Simulation summary

rVV10 predicts that orthorhombic Na2H11PO8 (#31) (+3% axial strain in the [100] direction) (remark: without LO-TO splitting) has a highest optical phonon frequency at Γ of 3440 cm-1. MACE-MPA-0 (machine-learned potential) predicts that orthorhombic Ni3FeB4 (#25) (remark: without LO-TO splitting) has a highest optical phonon frequency at Γ of 673 cm-1. PET-OMAD-S+D3(BJ) (machine-learned potential) predicts that triclinic C4H6Cl10Si4 (#2) (remark: without LO-TO splitting) has a highest optical phonon frequency at Γ of 2986 cm-1. r2SCAN predicts that orthorhombic Sc2YSi4 (#71) (remark: without LO-TO splitting) has a highest optical phonon frequency at Γ of 459 cm-1. SevenNet-0 (machine-learned potential) predicts that IrPd2AgO6 (R3) (remark: without LO-TO splitting) has a highest optical phonon frequency at Γ of 512 cm-1. PET-OMat-S (machine-learned potential) gives orthorhombic SnCoCuS4 (#74) (remark: without LO-TO splitting) a highest optical phonon frequency at Γ of 377 cm-1. PET-OMat-S (machine-learned potential) predicts that tetragonal OsU2C2 (#139) (+2.4% isotropic strain within the (001) plane) (remark: without LO-TO splitting) has a highest optical phonon frequency at Γ of 622 cm-1. SevenNet-l3i5 (machine-learned potential) gives cubic RhMgBa2O6 (#225) (remark: not the ground state; without LO-TO splitting) a highest optical phonon frequency at Γ of 611 cm-1. PET-OMAD-S (machine-learned potential) gives orthorhombic Ru4Zr2TaGe2Si2 (#71) (remark: without LO-TO splitting) a highest optical phonon frequency at Γ of 443 cm-1. MACE-MPA-0 (machine-learned potential) predicts that tetragonal Cd2Pb2S3Se (#123) (remark: without LO-TO splitting) has a highest optical phonon frequency at Γ of 158 cm-1. PBEsol predicts that BeCdSeTe (P3m1) (remark: without LO-TO splitting) has a highest optical phonon frequency at Γ of 502 cm-1. PBEsol gives Ni3Sb2 (Ibam) (remark: without LO-TO splitting) a highest optical phonon frequency at Γ of 315 cm-1.